| formula | symmetry | case | theory | lowest optical-branch frequency at the BZ center (negative for an imaginary mode) [cm-1] |
|---|---|---|---|---|
| ZrPt2S2Te4 | P3m1 | at 1 GPa | r2SCAN+rVV10 | 28.51 |
| orthorhombic ordered MgS0.25Se0.5Te0.25 | Pmm2 | - | HSE06 | 52.86 |
| orthorhombic YMoN3 | Cmcm | - | r²SCAN | 94.31 |
| Co7Al2 | P-3m1 | - | PBEsol | 121.3 |